Crystal & Case & Functional & Remark & Vacuum work function [eV] \\
\hline
TaS$_2$ (tantalum(IV) sulfide) & two-dimensional structure, two layers, turned 180°, S over a hollow & DFT-PBE & - & 5.93 \\
Ti$_2$Te$_2$P & two-dimensional structure, two layers, turned 180°, Te over Te & r2SCAN+D3(BJ) & - & 5.01 \\
MoSTe & two-dimensional structure, two layers, turned 180°, S over Te & optB88-vdW & doubtful & 3.63 \\
C & sheet & DFT-PBE & - & 4.25 \\
TaSe$_2$ (tantalum diselenide) & two-dimensional structure & DFT (LDA) & - & 5.64 \\
TiSe$_2$ (titanium diselenide) & two-dimensional structure, two layers, turned 180°, Se over Se & PBE+D3(BJ) & - & 5.32 \\
PtTe & two-dimensional structure, two layers, parallel, Te over Te & DFT-r2SCAN & - & 4.76 \\
SnSTe & sheet & rev-vdW-DF2 & doubtful & 5.74 \\
GeSb$_2$Se$_4$ & two-dimensional structure, two layers, turned 180°, Se over Se & DFT-r2SCAN & doubtful & 5.79 \\
ZrTe2 & sheet & DFT (LDA) & - & 5.13 \\
SnTe$_2$ (tin ditelluride) & two-dimensional structure, two layers, turned 180°, Te over Te & r2SCAN+D3(BJ) & - & 5.17 \\
GeBi2SeTe3 & sheet, two layers, turned 180°, Se over Bi & HSE03 & doubtful: the step to a band edge, which was taken from another method's bands, may not hold here & 4.11 \\
VTeSe & sheet, two layers, parallel, Se over a hollow & vdW-DF & doubtful & 4.82 \\
GeSc$_2$Se$_2$Te$_2$ & two-dimensional structure, two layers, turned 180°, Se over Te & DFT-HSE06 & doubtful: the step to a band edge, which was taken from another method's bands, may not hold here & 5.62 \\
CrSe$_2$ (chromium diselenide) & two-dimensional structure & r2SCAN+rVV10 & - & 6.05 \\
NbSSe & sheet, two layers, parallel, Se over a hollow & DFT (LDA) & doubtful & 6.08 \\
SnSeTe & sheet, two layers, parallel, Te over Te & r2SCAN+D3(BJ) & doubtful & 5.57 \\
GeSb2S4 & sheet, two layers, turned 180°, S over Ge & DFT (LDA) & doubtful & 5.99 \\
In$_2$GaSe$_4$ & two-dimensional structure, two layers, parallel, Se over In & rev-vdW-DF2 & doubtful & 4.39 \\
In2Te3 & sheet & PBE+D3(BJ) & - & 5.29 \\
PtNiSe$_2$ & two-dimensional structure, two layers, turned 180°, Se over Se & optB88-vdW & doubtful & 5.20 \\
HfSTe & sheet & PBE+D3(BJ) & - & 4.73 \\
Cr$_2$S$_2$Se & two-dimensional structure & PBE+D3(BJ) & doubtful: the cells may be in different spin or electronic states, so their differences needn't come from the stated change & 5.07 \\
NbNI & two-dimensional structure, two layers, turned 180°, I over N & PBE+D3(BJ) & - & 3.65 \\